Calculated properties

compound, system, functional, remark, result
"a-HfO2 surface after ligand exchange of 1.7 OH/nm² by Cl, starting from 6.7 OH/nm²", 1.20 nm² supercell, r2SCAN+rVV10, "a rebuilt layer, which a real surface needn't reach; from a provisional projection; one patch of a glass that a learned potential made", "avg. ICOHP (Hf–O back bonds, intact), before modification, surface Hf binding 1 added Cl -4.76 eV; ⟨ICOHP⟩ of intact Hf–O backbonds, after modification, surface Hf with 1 added Cl -4.54 eV"
initially bare amorphous Al2O3 surface at an adsorbed HF coverage of 7.2 nm⁻², 1.11 nm² supercell, r2SCAN+rVV10, "a rebuilt layer, which a real surface needn't reach; from a provisional projection; one patch of a glass that a learned potential made", "avg. ICOHP (Al–O back bonds, intact), before modification, surface Al binding 1 added F -6.15 eV; ⟨ICOHP⟩ of intact Al–O backbonds, after modification, surface Al with 1 added F -5.73 eV"
"initially bare bixbyite In2O3(111), after replacing 0.6 O per nm² by 2 Br each", 1.78 nm² cell, r2SCAN+rVV10, from a provisional projection, "avg. ICOHP (In–O back bonds, intact), before modification, surface In binding 1 added Br -3.55 eV; ⟨ICOHP⟩ of intact In–O backbonds, after modification, surface In with 1 added Br -3.66 eV"
"a rearranged form of α-cristobalite SiO2(101) with NH2, after replacing 0.6 NH2 per nm² by Cl", 1.63 nm² cell, r2SCAN+rVV10, "from a provisional projection; the surface is metastable, as it has a lower form", "avg. ICOHP (Si–O back bonds, intact), before modification, surface Si binding 1 added Cl -8.87 eV; ⟨ICOHP⟩ of intact Si–O backbonds, after modification, surface Si with 1 added Cl -8.95 eV"
initially bare m-ZrO2(-111) after adsorption of 1.5 HF/nm², 1.33 nm² supercell, r2SCAN+rVV10, from a provisional projection, "avg. ICOHP (Zr–O back bonds, intact), before modification, surface Zr binding 1 added F -4.45 eV; ⟨ICOHP⟩ of intact Zr–O backbonds, after modification, surface Zr with 1 added F -3.84 eV"
initially bare MgO(100) with 0.7 O per nm² removed and 2 F put in place of each, 1.41 nm² supercell, r2SCAN+rVV10, from a provisional projection, "avg. ICOHP (Mg–O back bonds, intact), before modification, surface Mg binding 1 added F -1.38 eV; ⟨ICOHP⟩ of intact Mg–O backbonds, after modification, surface Mg with 1 added F -1.47 eV"
"hydroxylated rutile SnO2(110), with 4.7 terminal OH and 4.7 bridging OH per nm², after adsorbing 6.2 HCl per nm²", 1.29 nm² supercell, r2SCAN+rVV10, from a provisional projection; sensitive to the slab's thickness, "avg. ICOHP (Sn–O back bonds, intact), before modification, surface Sn binding 1 added Cl -4.54 eV; ⟨ICOHP⟩ of intact Sn–O backbonds, after modification, surface Sn with 1 added Cl -4.50 eV"
"hydroxylated anatase-phase TiO2(001), 4.7 terminal OH per nm², after adsorbing 1.6 HCl per nm²", 1.28 nm² supercell, r2SCAN+rVV10, from a provisional projection, "avg. ICOHP (Ti–O back bonds, intact), before modification, surface Ti binding 1 added Cl -4.72 eV; ⟨ICOHP⟩ of intact Ti–O backbonds, after modification, surface Ti with 1 added Cl -3.99 eV"
surface obtained from bare a-InGaZnO4 by exchanging 3.4 O per nm² for 2 Br apiece, 1.16 nm² supercell, r2SCAN+rVV10, "a rebuilt layer, which a real surface needn't reach; from a provisional projection; one patch of a glass that a learned potential made", "avg. ICOHP (Zn–O back bonds, intact), before modification, surface Zn binding 1 added Br -1.75 eV; ⟨ICOHP⟩ of intact Zn–O backbonds, after modification, surface Zn with 1 added Br -1.86 eV"
restructured bare (010) surface of β-Ga2O3 following adsorption of 0.7 molecules of HBr per square nanometer, 1.37 nm² supercell, r2SCAN+rVV10, from a provisional projection, "avg. ICOHP (Ga–O back bonds, intact), before modification, surface Ga binding 1 added Br -5.59 eV; ⟨ICOHP⟩ of intact Ga–O backbonds, after modification, surface Ga with 1 added Br -4.31 eV"
initially pristine wurtzite ZnO(10-10) with HF adsorbed at 4.5 nm⁻², 1.34 nm² supercell, r2SCAN+rVV10, "a rebuilt layer, which a real surface needn't reach; from a provisional projection", "avg. ICOHP (Zn–O back bonds, intact), before modification, surface Zn binding 1 added F -2.19 eV; ⟨ICOHP⟩ of intact Zn–O backbonds, after modification, surface Zn with 1 added F -2.10 eV"
initially bare bixbyite Y2O3(111) surface at an adsorbed HF coverage of 6.2 nm⁻², 1.94 nm² supercell, r2SCAN+rVV10, "a rebuilt layer, which a real surface needn't reach; from a provisional projection", "avg. ICOHP (Y–O back bonds, intact), before modification, surface Y binding 1 added F -3.63 eV; ⟨ICOHP⟩ of intact Y–O backbonds, after modification, surface Y with 1 added F -3.29 eV"